DFT results

Crystal	Symmetry	Functional	Result
monoclinic C14H14Cl2CoN4	P2_1	r²SCAN+rVV10 shifted to the HSE06 gap	refractive index at 589 nm (at 17° from a) 1.65; refractive index at 589 nm (along b) 1.72; refractive index at 589 nm (at 23° from c) 1.78
orthorhombic Bi1 Br1 Cd1 Se2	Pnma	r²SCAN+rVV10 shifted to the HSE06 gap	refractive index at 589 nm (along a) 3.28; refractive index at 589 nm (along b) 3.78; refractive index at 589 nm (along c) 3.45
hexagonal Br1 O1 Tl3	P6_3/mmc	r²SCAN+rVV10 shifted to the HSE06 gap	refractive index at 589 nm (across c) 3.19; refractive index at 589 nm (along c) 2.86
trigonal Cu2 Gd1 O4 Tm1	P-3m1	r²SCAN shifted to the HSE06 gap	refractive index at 589 nm (across c) 2.23; refractive index at 589 nm (along c) 2.05